DFT results

optB88-vdW run on Sr₆Ag₃AlSn₂ in C2 (remark: doubtful: it includes the strain energy of another functional's geometry) finished: formation energy referenced to the Amm2 phases of Sr₂AgAl and Sr₂AgSn = -4.021 meV per atom